DFT results

Formula	Symmetry	System	Method	Remark	Result
VNb3Ta2N6	P3m1, trigonal	+1% strain applied along the [1-100] axis	PET-MAD-S 1.6 (machine-learned potential)	-	V/N 10.6 Å^3/atom
TaNbSe8	P422	-	DFT-PBEsol	doubtful: it includes the strain energy of another functional's geometry	formation energy per atom -0.56 eV per atom
Hg4S2SeTe	P3m1	-	Stillinger-Weber (force field)	-	V/N 27.7 Å^3/atom
C3GeSi6	R3m	-	PET-MAD-S 1.6 (machine-learned potential)	-	bulk modulus B 124 GPa
ZrCu	Pm-3m, cubic	-	DFT-r2SCAN	doubtful	largest local spin magnetic moment μ_spin 0.418 μ_B
RuVO3	R32, rhombohedral	-	RPBE	-	mean density of states in a window of roughly ±0.2 eV centred on EF 0.492 states/eV per atom; degree of spin polarisation around EF 89.63 %; largest local spin magnetic moment μ_spin 1.192 μ_B
TiTaNbIr9	P4mm	-	DFT-PBE	-	formation energy per atom -0.68 eV per atom
TiZrGe2	Pmma, orthorhombic	+4.5% shear, axes [010] and [001]	DFT-PBE	-	mean density of states in a window of roughly ±0.2 eV centred on EF 0.489 states/eV per atom; energy difference ΔE with respect to the unstrained lattice 3.065 meV atom⁻¹; shear stress component 1.168 GPa